- GeSbTe3 in R3m, No. 160, -0.8% uniaxial strain along [1-100]: rVV10 DOS within ~0.2 eV of E_F 0.618 states/eV per atom, energy difference ΔE with respect to the unstrained lattice 0.180 meV atom⁻¹, σ (uniaxial, tension positive) -0.261 GPa
- Al2Ir in Pmmm, No. 47, on the lattice of Al2Cu: HSE (remark: doubtful) DOS within ~0.2 eV of E_F 0.231 states/eV per atom
- Pd7Ga in Fm-3m, No. 225: GGA-PBEsol DOS within ~0.2 eV of E_F 1.341 states/eV per atom, G_VRH 55.68 GPa, polycrystalline Young's modulus (Hill) 152.7 GPa, c11 241.4 GPa, c12 176.2 GPa, c44 79.67 GPa
- Co2Zn2Ge in P-3m1, No. 164: DFT-LDA DOS within ~0.2 eV of E_F 0.616 states/eV per atom
- HfIr2B2 in I4/mmm, No. 139, on the lattice of HfCo2B2: r²SCAN DOS within ~0.2 eV of E_F 0.351 states/eV per atom
- Sn3SSe3Te2 in P3m1, No. 156, on the lattice of Pt3SSe3Te2: rVV10 DOS within ~0.2 eV of E_F 0.406 states/eV per atom
- HfTaNi4Si4 in Cmmm, No. 65: optB88-vdW DOS within ~0.2 eV of E_F 0.551 states/eV per atom
- SrCo2Ge2 in I4/mmm: PBEsol+SOC DOS within ~0.2 eV of E_F 0.500 states/eV per atom